Q: What does DFT (r2SCAN) give for monoclinic TaMoV<sub>2</sub>C<sub>2</sub> (Pm, No. 6)?
A: The mean distance from V to its 3 nearest neighbours is 2.055 Å.